Computed values

| formula | symmetry | observed | functional | remark | result |
|---|---|---|---|---|---|
| tetragonal MgRh₂Ni | No. 119 | - | PBEsol | - | elastic constant C13 149.1 GPa; elastic constant C33 273.0 GPa; elastic constant C44 112.2 GPa; Poisson's ratio (Hill average) 0.310; longitudinal speed of sound in a polycrystal 5.695 km/s; transverse speed of sound in a polycrystal 2.986 km/s |
| trigonal CaAg₂Se₂ | No. 164 | - | PBEsol | - | elastic constant C13 43.08 GPa; elastic constant C33 90.07 GPa; elastic constant C44 25.54 GPa; Poisson's ratio (Hill average) 0.326; longitudinal speed of sound in a polycrystal 3.886 km/s; transverse speed of sound in a polycrystal 1.973 km/s |
| tetragonal ordered ZnS₀.₂₅Te₀.₇₅ | No. 121 | - | PBEsol | - | elastic constant C13 45.66 GPa; elastic constant C33 78.89 GPa; elastic constant C44 35.80 GPa; Poisson's ratio (Hill average) 0.298; longitudinal speed of sound in a polycrystal 4.079 km/s; transverse speed of sound in a polycrystal 2.186 km/s |
| trigonal BaRuV₂O₈ | No. 164 | - | PBEsol | - | elastic constant C13 43.93 GPa; elastic constant C33 93.94 GPa; elastic constant C44 29.64 GPa; largest spin moment on one atom 1.084 μB; Poisson's ratio (Hill average) 0.331; longitudinal speed of sound in a polycrystal 5.189 km/s |
| Au2AgZn | P4/mmm | - | PBEsol | - | elastic constant C13 141.1 GPa; elastic constant C33 151.9 GPa; elastic constant C44 59.28 GPa; Poisson's ratio (Hill average) 0.419; longitudinal speed of sound in a polycrystal 3.467 km/s; transverse speed of sound in a polycrystal 1.296 km/s |
| tetragonal ThNAt | No. 129 | - | rVV10 | - | elastic constant C13 18.18 GPa; elastic constant C33 33.25 GPa; elastic constant C44 13.23 GPa; Poisson's ratio (Hill average) 0.231 |
| tetragonal HfPt₂ | No. 139 | - | PBEsol | - | elastic constant C13 166.3 GPa; elastic constant C33 331.2 GPa; elastic constant C44 76.70 GPa; Poisson's ratio (Hill average) 0.401 |
| trigonal Zn₆Se₅Te | No. 157 | - | PBEsol | - | elastic constant C13 37.07 GPa; elastic constant C33 120.8 GPa; elastic constant C44 22.46 GPa; Poisson's ratio (Hill average) 0.312; longitudinal speed of sound in a polycrystal 4.266 km/s; transverse speed of sound in a polycrystal 2.228 km/s |
| rhombohedral SrGeF₆ | No. 166 | - | PBEsol | - | elastic constant C13 37.99 GPa; elastic constant C33 145.5 GPa; elastic constant C44 26.31 GPa; Poisson's ratio (Hill average) 0.342; longitudinal speed of sound in a polycrystal 4.508 km/s; transverse speed of sound in a polycrystal 2.209 km/s |
| tetragonal Cs₂CuAuCl₆ | No. 139 | - | PBEsol | - | elastic constant C13 7.14 GPa; elastic constant C33 31.94 GPa; elastic constant C44 8.04 GPa; Poisson's ratio (Hill average) 0.271; longitudinal speed of sound in a polycrystal 2.551 km/s; transverse speed of sound in a polycrystal 1.430 km/s |
| V2Fe3Si | P63/mmc | - | PBEsol | - | elastic constant C13 134.4 GPa; elastic constant C33 396.0 GPa; elastic constant C44 97.20 GPa; largest spin moment on one atom 1.418 μB; Poisson's ratio (Hill average) 0.274; longitudinal speed of sound in a polycrystal 7.422 km/s |
| rhombohedral Mn₃Si | No. 166 | Mn3Si (Heusler type, Fm-3m): ordered moment = 0.2 μB (for Mn, Mn II site, approximate) | r²SCAN | - | elastic constant C13 51.45 GPa; elastic constant C33 355.2 GPa; elastic constant C44 73.58 GPa; largest spin moment on one atom 2.503 μB; Poisson's ratio (Hill average) 0.269; longitudinal speed of sound in a polycrystal 6.293 km/s |
| MgAg2GeS4 | I-4 | - | PBEsol | - | elastic constant C13 57.15 GPa; elastic constant C33 78.78 GPa; elastic constant C44 21.97 GPa; Poisson's ratio (Hill average) 0.377; longitudinal speed of sound in a polycrystal 4.564 km/s; transverse speed of sound in a polycrystal 2.029 km/s |
| MnRu5Al4 | P4/mmm | - | PBEsol | - | elastic constant C13 163.8 GPa; elastic constant C33 345.5 GPa; elastic constant C44 143.1 GPa; largest spin moment on one atom 2.519 μB; Poisson's ratio (Hill average) 0.274; longitudinal speed of sound in a polycrystal 6.743 km/s |
| trigonal CsNaPbF₆ | No. 149 | - | PBEsol | - | elastic constant C13 12.68 GPa; elastic constant C33 22.56 GPa; elastic constant C44 9.39 GPa; Poisson's ratio (Hill average) 0.325 |
| tetragonal Ce₂InGe₂ | No. 127 | - | PBEsol | - | elastic constant C13 58.51 GPa; elastic constant C33 131.4 GPa; elastic constant C44 69.82 GPa; largest spin moment on one atom 0.565 μB; Poisson's ratio (Hill average) 0.242; longitudinal speed of sound in a polycrystal 4.134 km/s |
| tetragonal Pt₃Ni₂Au | No. 123 | - | PBEsol | - | elastic constant C13 201.0 GPa; elastic constant C33 280.5 GPa; elastic constant C44 81.33 GPa; largest spin moment on one atom 0.668 μB; Poisson's ratio (Hill average) 0.361; longitudinal speed of sound in a polycrystal 4.332 km/s |
| tetragonal CaRhN | No. 123 | - | PBEsol | - | elastic constant C13 54.76 GPa; elastic constant C33 662.1 GPa; elastic constant C44 36.15 GPa; Poisson's ratio (Hill average) 0.303 |
| rhombohedral V₇Fe₆ | No. 166 | - | r²SCAN | doubtful | elastic constant C13 93.79 GPa; elastic constant C33 299.3 GPa; elastic constant C44 74.18 GPa; largest spin moment on one atom 1.943 μB; Poisson's ratio (Hill average) 0.274; longitudinal speed of sound in a polycrystal 6.561 km/s |
| tetragonal FeIr₈ | No. 139 | - | PBEsol | - | elastic constant C13 237.0 GPa; elastic constant C33 589.3 GPa; elastic constant C44 268.4 GPa; largest spin moment on one atom 2.059 μB; Poisson's ratio (Hill average) 0.236; longitudinal speed of sound in a polycrystal 5.542 km/s |
| trigonal MnRh₃Ga₂ | No. 164 | - | PBEsol | - | elastic constant C13 138.7 GPa; elastic constant C33 354.5 GPa; elastic constant C44 86.53 GPa; largest spin moment on one atom 3.627 μB; Poisson's ratio (Hill average) 0.308; longitudinal speed of sound in a polycrystal 5.676 km/s |
| trigonal Pb₂CdSe₃ | No. 164 | - | PBEsol | - | elastic constant C13 46.85 GPa; elastic constant C33 81.87 GPa; elastic constant C44 30.74 GPa; Poisson's ratio (Hill average) 0.324; longitudinal speed of sound in a polycrystal 3.358 km/s; transverse speed of sound in a polycrystal 1.714 km/s |
| rhombohedral Sc₃C | No. 166 | - | PBEsol | - | elastic constant C13 26.28 GPa; elastic constant C33 134.9 GPa; elastic constant C44 9.99 GPa; Poisson's ratio (Hill average) 0.343 |
| Be2SeTe | I-42d | - | PBEsol | - | elastic constant C13 46.62 GPa; elastic constant C33 113.8 GPa; elastic constant C44 58.35 GPa; Poisson's ratio (Hill average) 0.223; longitudinal speed of sound in a polycrystal 5.216 km/s; transverse speed of sound in a polycrystal 3.113 km/s |